With optB88-vdW, we obtain for the Sr-Y-In compound SrY3In4 (P4/mmm, no. 123) an average DOS within approximately ±0.4 eV of the Fermi level of 0.627 states/eV per atom. Calculations on TaAgCu2SSe3 (Cm, no. 8) with GGA-PBEsol yield a static k value of 6.9.